r2SCAN with spin-orbit coupling in second variation run on Fe₃Pd₂Pt (Cmmm, no. 65) finished: orbital moment of the most magnetic atom in r2SCAN = 0.055 μB
diffusion Monte Carlo on cohesion (with LDA's fixed nodes, against r2SCAN) run on Ba₂SiTe₄ (P2₁/m, no. 11) finished: correction by diffusion Monte Carlo to the cohesive energy = 0.06 eV per atom
DFT-r2SCAN run on (101̄1)-oriented Cs₃AuO surface (P6₃/mmc, no. 194) finished: surface energy = 0.18 J/m²
r2SCAN+rVV10 run on ordered Mg₀.₈Hg₀.₂O (I4/m, no. 87) finished: net moment = 0.00 μB per atom
DFT-r2SCAN run on LaGaWO₆ (P2₁/c, no. 14) finished: volume = 12.8 Å³ per atom
DFT-r2SCAN run on Mo₃CrRh₁₁Pt (Amm2, no. 38) finished: largest atomic moment = 2.80 μB, magnetisation = 0.00 T, size of the spin polarisation at Fermi level = 0.00 %, lead of parallel spins over the best other order = -13 meV per magnetic atom
r2SCAN+rVV10 run on AgGaSnO₂ (P1, no. 1) finished: energy of formation = -1.31 eV per atom
DFT-r2SCAN run on ScHf₂ZrTaC₅ (R3m, no. 160) finished: density = 9.89 g/cm³, cohesive energy = 7.77 eV/atom, states at Fermi level = 0.139 per eV per atom
DFT-r2SCAN run on chalcopyrite ZnSnP2 (I-42d), gap: G0W0, wavelength: 589, thickness: 500 finished: theoretical Kane energy of the transition across the least direct gap = 12.56 eV
DFT-r2SCAN run on CrRhSn2 (P21) finished: density = 8.98 g/cm³, energy above competing phases = 197 meV/atom, cohesive energy = 3.97 eV/atom, states at Fermi level = 0.28 per eV per atom
DFT-r2SCAN run on Co₅Cu₃Be₆ (P4/mmm, no. 123) finished: density = 6.96 g/cm³, energy above competing phases = 46 meV/atom, cohesive energy = 4.28 eV/atom, states at Fermi level = 0.40 per eV per atom
r2SCAN+rVV10 run on CuTaWO₇ (P2₁, no. 4) finished: theoretical least direct gap = 0.40 eV
r2SCAN+U run on MnVO₂ (R3̄m, no. 166) finished: theoretical band gap = 1.42 eV
r2SCAN+U run on Cu5FeRh6O13 (P-6m2) finished: theoretical band gap = 0.91 eV
r2SCAN+U run on LaCuO₃ (Pm3̄m, no. 221) finished: energy of formation = -2.25 eV per atom
r2SCAN+U run on NiTiMoO₆ (P2/c, no. 13) finished: largest atomic moment = 1.69 μB, magnetisation = 0.00 T, lead of parallel spins over the best other order = -9 meV per magnetic atom